Crystal & Space group & System & Method & Remark & Result \\
\hline
W3S4Se2 & Cm & - & r2SCAN+D3(BJ) & - & harmonic average of the effective mass of holes over crystal directions 0.698 m₀ \\
Ni3Ga & Pm-3m & Sn substituting for Ga, 1 in 8 & LDA & - & DOS near E_F (about ±0.4 eV) 1.002 states/eV per atom; net spin magnetic moment per cell 0.049 Bohr magnetons; largest local magnetic moment (spin contribution) 0.002 Bohr magnetons \\
Si2N2O (disilicon dinitride oxide) & Cmc21 & (010) surface, film thickness 5.5 Å & r2SCAN & - & E_vac − E_VBM 6.62 eV \\
Ga2SbP & P-4m2 & - & optB88-vdW & - & ω_max(Γ) of the simulation cell 313.7 1/cm; ΔH_mix relative to GaSb (F-43m) and GaP (F-43m) 69.77 meV atom⁻¹ \\
AlGa5As6 & Cm & neutral aluminum-on-arsenic antisite (site 2 of 4), 36-atom supercell & PBE0 & - & net spin magnetic moment per cell 2 Bohr magnetons; largest local magnetic moment (spin contribution) 0.137 Bohr magnetons \\
Cu2WP2Cl2 & Fmm2 & - & SevenNet-0+D3(BJ) (machine-learned potential) & - & E_form -0.07 eV/atom \\
Ti2AgIn & P4mm & (110) surface, film thickness 9.3 Å & revPBE & doubtful: it includes the strain energy of another functional's geometry & γ_surf 1.01 J m-2 \\
In2Ga2PAs2Sb & Pmm2 & - & PBEsol & - & crystal density 5.343 g cm⁻³; mean nearest-neighbour distance 2.503 angstrom; a-axis length 4.188 angstrom; lattice parameter b 8.393 angstrom; c-axis length 5.939 angstrom; In–neighbour distance averaged over the 4 closest atoms 2.638 angstrom \\